Calculated properties

Formula & Symmetry & System & Method & Remark & Result \\
\hline
L12 Al3Lu & - & at the r2SCAN equilibrium geometry & r²SCAN + SOC & - & ρ₀λ figure of merit in the constant-mean-free-path approximation 13.3 ×10⁻¹⁶ Ω m² \\
bcc Cs & - & at the r2SCAN equilibrium geometry & r²SCAN + SOC & - & ρ₀λ figure of merit in the constant-mean-free-path approximation 31.4 ×10⁻¹⁶ Ω m² \\
Pt3Ga & I4/mcm & at the r2SCAN equilibrium geometry & r²SCAN + SOC & the lattice has imaginary phonons at 295 K in one or more functionals & ρ₀λ product along a (constant mean free path approximation) 12.8 ×10⁻¹⁶ Ω m²; ρ₀λ product along c (constant mean free path approximation) 16.0 ×10⁻¹⁶ Ω m²; resistivity-mean free path product ρλ in the constant-λ approximation (from the orientationally averaged conductivity) 13.7 ×10⁻¹⁶ Ω m² \\
SrZn5 & Pnma & crystal structure from r²SCAN, cell edges b, c, a in order of increasing length & DFT-HSE06 & - & ρ₀λ product along a (constant mean free path approximation) 20.4 ×10⁻¹⁶ Ω m²; product of bulk resistivity and electron mean free path for current along b, with constant mean free path 19.4 ×10⁻¹⁶ Ω m²; ρ₀λ product along c (constant mean free path approximation) 19.3 ×10⁻¹⁶ Ω m²; resistivity-mean free path product ρλ in the constant-λ approximation (from the orientationally averaged conductivity) 19.7 ×10⁻¹⁶ Ω m² \\
YNiIn2 & Cmcm & r2SCAN structure, axes a < c < b & DFT-HSE06 & - & ρ₀λ product along a (constant mean free path approximation) 14.6 ×10⁻¹⁶ Ω m²; product of bulk resistivity and electron mean free path for current along b, with constant mean free path 21.4 ×10⁻¹⁶ Ω m²; ρ₀λ product along c (constant mean free path approximation) 23.4 ×10⁻¹⁶ Ω m²; resistivity-mean free path product ρλ in the constant-λ approximation (from the orientationally averaged conductivity) 19.0 ×10⁻¹⁶ Ω m² \\
V3CAs & Cmcm & crystal structure from r2SCAN, cell edges a, c, b in order of increasing length & DFT-r2SCAN & - & ρ₀λ product along a (constant mean free path approximation) 10.9 ×10⁻¹⁶ Ω m²; product of bulk resistivity and electron mean free path for current along b, with constant mean free path 17.3 ×10⁻¹⁶ Ω m²; ρ₀λ product along c (constant mean free path approximation) 11.0 ×10⁻¹⁶ Ω m²; resistivity-mean free path product ρλ in the constant-λ approximation (from the orientationally averaged conductivity) 12.5 ×10⁻¹⁶ Ω m² \\
LuTl3 & Pm-3m & r2SCAN structure & DFT-HSE06 & - & ρ₀λ figure of merit in the constant-mean-free-path approximation 10.6 ×10⁻¹⁶ Ω m² \\
LuPd2Si2 & I4/mmm & - & RPBE & not checked against measurements & ρ₀λ product along a (constant mean free path approximation) 14.8 ×10⁻¹⁶ Ω m²; ρ₀λ product along c (constant mean free path approximation) 7.69 ×10⁻¹⁶ Ω m²; orientation-averaged ρ₀λ figure of merit in the constant-mean-free-path approximation 11.3 ×10⁻¹⁶ Ω m² \\
La2CuGe6 & Amm2 & structure optimized with r2SCAN, axes chosen so that c > a > b & LAK & - & ρ₀λ product along a (constant mean free path approximation) 23.1 ×10⁻¹⁶ Ω m²; product of bulk resistivity and electron mean free path for current along b, with constant mean free path 19.9 ×10⁻¹⁶ Ω m²; ρ₀λ product along c (constant mean free path approximation) 49.8 ×10⁻¹⁶ Ω m²; resistivity-mean free path product ρλ in the constant-λ approximation (from the orientationally averaged conductivity) 26.4 ×10⁻¹⁶ Ω m² \\
ZrCuGeAs & P4/nmm & at the r2SCAN equilibrium geometry & DFT-PBEsol & - & ρ₀λ product along a (constant mean free path approximation) 28.2 ×10⁻¹⁶ Ω m²; ρ₀λ product along c (constant mean free path approximation) 77.0 ×10⁻¹⁶ Ω m²; resistivity-mean free path product ρλ in the constant-λ approximation (from the orientationally averaged conductivity) 35.7 ×10⁻¹⁶ Ω m² \\
breithauptite (NiSb) & P6_3/mmc & - & RPBE & not checked against measurements & ρ₀λ product along a (constant mean free path approximation) 9.48 ×10⁻¹⁶ Ω m²; ρ₀λ product along c (constant mean free path approximation) 10.3 ×10⁻¹⁶ Ω m²; orientation-averaged ρ₀λ figure of merit in the constant-mean-free-path approximation 9.73 ×10⁻¹⁶ Ω m² \\
K2SrIn7 & Cmcm & r2SCAN-optimized geometry with lattice parameters a < b < c & DFT-r2SCAN & - & ρ₀λ product along a (constant mean free path approximation) 33.7 ×10⁻¹⁶ Ω m²; product of bulk resistivity and electron mean free path for current along b, with constant mean free path 47.4 ×10⁻¹⁶ Ω m²; ρ₀λ product along c (constant mean free path approximation) 51.1 ×10⁻¹⁶ Ω m²; resistivity-mean free path product ρλ in the constant-λ approximation (from the orientationally averaged conductivity) 42.6 ×10⁻¹⁶ Ω m² \\
L12 LaPd3 & - & at the r2SCAN equilibrium geometry & LAK & - & ρ₀λ figure of merit in the constant-mean-free-path approximation 18.9 ×10⁻¹⁶ Ω m² \\
orthorhombic MoGe2 & - & structure optimized with r2SCAN, axes chosen so that c > a > b & LAK & - & ρ₀λ product along a (constant mean free path approximation) 124 ×10⁻¹⁶ Ω m²; product of bulk resistivity and electron mean free path for current along b, with constant mean free path 123 ×10⁻¹⁶ Ω m²; ρ₀λ product along c (constant mean free path approximation) 131 ×10⁻¹⁶ Ω m²; resistivity-mean free path product ρλ in the constant-λ approximation (from the orientationally averaged conductivity) 126 ×10⁻¹⁶ Ω m² \\
Ti2SnC MAX phase & - & - & DFT-r2SCAN & not checked against measurements & ρ₀λ product along a (constant mean free path approximation) 10.4 ×10⁻¹⁶ Ω m²; ρ₀λ product along c (constant mean free path approximation) 26.9 ×10⁻¹⁶ Ω m²; orientation-averaged ρ₀λ figure of merit in the constant-mean-free-path approximation 13.1 ×10⁻¹⁶ Ω m² \\
MgAlSi & Pnma & - & RPBE & not checked against measurements & ρ₀λ product along a (constant mean free path approximation) 32.1 ×10⁻¹⁶ Ω m²; product of bulk resistivity and electron mean free path for current along b, with constant mean free path 9.86 ×10⁻¹⁶ Ω m²; ρ₀λ product along c (constant mean free path approximation) 12.6 ×10⁻¹⁶ Ω m²; orientation-averaged ρ₀λ figure of merit in the constant-mean-free-path approximation 14.2 ×10⁻¹⁶ Ω m² \\
BaAl2Si2 & Cmcm & crystal structure from r2SCAN, cell edges a, c, b in order of increasing length & DFT-PBEsol & - & ρ₀λ product along a (constant mean free path approximation) 37.2 ×10⁻¹⁶ Ω m²; product of bulk resistivity and electron mean free path for current along b, with constant mean free path 49.8 ×10⁻¹⁶ Ω m²; ρ₀λ product along c (constant mean free path approximation) 58.2 ×10⁻¹⁶ Ω m²; resistivity-mean free path product ρλ in the constant-λ approximation (from the orientationally averaged conductivity) 46.8 ×10⁻¹⁶ Ω m² \\
La5Ru3Al2 & I2_13 & at the r2SCAN equilibrium geometry & DFT-HSE06 & - & ρ₀λ figure of merit in the constant-mean-free-path approximation 33.7 ×10⁻¹⁶ Ω m² \\
HgCd2 & I4/mmm & at the r2SCAN equilibrium geometry & r²SCAN + SOC & - & ρ₀λ product along a (constant mean free path approximation) 11.7 ×10⁻¹⁶ Ω m²; ρ₀λ product along c (constant mean free path approximation) 11.9 ×10⁻¹⁶ Ω m²; resistivity-mean free path product ρλ in the constant-λ approximation (from the orientationally averaged conductivity) 11.8 ×10⁻¹⁶ Ω m² \\
ZrRhGe & Pnma & structure optimized with r2SCAN, axes chosen so that c > a > b & DFT-HSE06 & - & ρ₀λ product along a (constant mean free path approximation) 24.1 ×10⁻¹⁶ Ω m²; product of bulk resistivity and electron mean free path for current along b, with constant mean free path 15.5 ×10⁻¹⁶ Ω m²; ρ₀λ product along c (constant mean free path approximation) 15.0 ×10⁻¹⁶ Ω m²; resistivity-mean free path product ρλ in the constant-λ approximation (from the orientationally averaged conductivity) 17.4 ×10⁻¹⁶ Ω m² \\
LiLaGe2 & Pnma & structure optimized with r2SCAN, axes chosen so that c > a > b & r²SCAN + SOC & - & ρ₀λ product along a (constant mean free path approximation) 58.9 ×10⁻¹⁶ Ω m²; product of bulk resistivity and electron mean free path for current along b, with constant mean free path 30.3 ×10⁻¹⁶ Ω m²; ρ₀λ product along c (constant mean free path approximation) 75.4 ×10⁻¹⁶ Ω m²; resistivity-mean free path product ρλ in the constant-λ approximation (from the orientationally averaged conductivity) 47.4 ×10⁻¹⁶ Ω m² \\
Al5Mo & R-3c & at the r2SCAN equilibrium geometry & DFT-HSE06 & - & ρ₀λ product along a (constant mean free path approximation) 22.8 ×10⁻¹⁶ Ω m²; ρ₀λ product along c (constant mean free path approximation) 20.1 ×10⁻¹⁶ Ω m²; resistivity-mean free path product ρλ in the constant-λ approximation (from the orientationally averaged conductivity) 21.8 ×10⁻¹⁶ Ω m² \\
ZrCu2Zn & Fm-3m & at the r2SCAN equilibrium geometry & DFT-PBEsol & - & ρ₀λ figure of merit in the constant-mean-free-path approximation 15.1 ×10⁻¹⁶ Ω m² \\
HfBeSi & P6_3/mmc & at the r2SCAN equilibrium geometry & r²SCAN + SOC & - & ρ₀λ product along a (constant mean free path approximation) 67.2 ×10⁻¹⁶ Ω m²; ρ₀λ product along c (constant mean free path approximation) 53.7 ×10⁻¹⁶ Ω m²; resistivity-mean free path product ρλ in the constant-λ approximation (from the orientationally averaged conductivity) 62.0 ×10⁻¹⁶ Ω m² \\
Lu2Au & Pnma & structure optimized with r2SCAN, axes chosen so that c > a > b & r²SCAN + SOC & - & ρ₀λ product along a (constant mean free path approximation) 61.2 ×10⁻¹⁶ Ω m²; product of bulk resistivity and electron mean free path for current along b, with constant mean free path 30.3 ×10⁻¹⁶ Ω m²; ρ₀λ product along c (constant mean free path approximation) 43.3 ×10⁻¹⁶ Ω m²; resistivity-mean free path product ρλ in the constant-λ approximation (from the orientationally averaged conductivity) 41.4 ×10⁻¹⁶ Ω m² \\
Zr3Al & Pm-3m & - & TASK & not checked against measurements & ρ₀λ figure of merit in the constant-mean-free-path approximation 14.5 ×10⁻¹⁶ Ω m² \\
WAs2 & C2/m & r2SCAN structure, axes b < c < a & DFT-r2SCAN & - & resistivity-mean free path product ρλ in the constant-λ approximation (from the orientationally averaged conductivity) 23.5 ×10⁻¹⁶ Ω m² \\
rock-salt LaSe & Fm-3m & at the r2SCAN equilibrium geometry & r²SCAN + SOC & without dispersion, so weakly bound layers or chains may lie too far apart & ρ₀λ figure of merit in the constant-mean-free-path approximation 12.3 ×10⁻¹⁶ Ω m² \\
LaRh2Si2 & I4/mmm & at the r2SCAN equilibrium geometry & DFT-PBEsol & - & ρ₀λ product along a (constant mean free path approximation) 19.1 ×10⁻¹⁶ Ω m²; ρ₀λ product along c (constant mean free path approximation) 10.9 ×10⁻¹⁶ Ω m²; resistivity-mean free path product ρλ in the constant-λ approximation (from the orientationally averaged conductivity) 15.3 ×10⁻¹⁶ Ω m² \\
Ca2Pt2Ge & C2/c & crystal structure from r²SCAN, cell edges b, c, a in order of increasing length & DFT-HSE06 & - & resistivity-mean free path product ρλ in the constant-λ approximation (from the orientationally averaged conductivity) 19.2 ×10⁻¹⁶ Ω m² \\
LaOs2Si2 & I4/mmm & at the r2SCAN equilibrium geometry & LAK & - & ρ₀λ product along a (constant mean free path approximation) 22.4 ×10⁻¹⁶ Ω m²; ρ₀λ product along c (constant mean free path approximation) 10.1 ×10⁻¹⁶ Ω m²; resistivity-mean free path product ρλ in the constant-λ approximation (from the orientationally averaged conductivity) 15.9 ×10⁻¹⁶ Ω m² \\
Pb & Fm-3m & - & RPBE & not checked against measurements; the lattice has imaginary phonons at 295 K in one or more functionals & ρ₀λ figure of merit in the constant-mean-free-path approximation 8.76 ×10⁻¹⁶ Ω m² \\